r2SCAN run on rock-salt silver chloride in Fm3̄m, (001)-oriented surface, t_film = 11.2 Å (remark: doubtful: it includes the strain energy of another functional's geometry) finished: γ_surf = 0.24 J m-2
PBEsol run on Co2Ag in I4/mmm, (110) surface, 3.8 Å film finished: γ_surf = 1.99 J m-2
r2SCAN run on ReRu₃ in P6₃/mmc, (0001)-oriented surface, t_film = 6.5 Å (remark: doubtful: it includes the strain energy of another functional's geometry) finished: γ_surf = 2.82 J m-2
SevenNet-l3i5 (machine-learned potential) run on BaNi₂AsP in I4mm, (100)-oriented surface, t_film = 4.0 Å finished: γ_surf = 0.65 J m-2
revTPSS run on In₃AsSb₂ in Imm2, (010)-oriented surface, t_film = 13.5 Å (remark: doubtful: it includes the strain energy of another functional's geometry) finished: γ_surf = 0.37 J m-2
PBEsol run on InAlP₂ in Cm, (010)-oriented surface, t_film = 8.0 Å finished: γ_surf = 0.73 J m-2
PBEsol run on LiRuIn₂ in Fm3̄m, (110)-oriented surface, t_film = 6.8 Å finished: γ_surf = 1.12 J m-2
r2SCAN+rVV10+SOC run on PbCa₂F₆ in P3̄m1, (101̄0)-oriented surface, t_film = 6.8 Å (remark: doubtful: it includes the strain energy of another functional's geometry) finished: γ_surf = 0.78 J m-2